Calculated properties

Crystal, Symmetry, Functional, Remark, Formation energy [eV/atom]
tetragonal Sc2InN3, No. 139, LAK, doubtful: it includes the strain energy of another functional's geometry, -1.34
trigonal ordered Hg0.5Zn0.5S, No. 156, PET-MAD-S 1.6 (machine-learned potential), -, -0.59
GaAl2P2As, Cm, DFT (PBEsol), -, -0.47
rhombohedral Mg2Ni3P, No. 166, DFT (r2SCAN), -, -0.48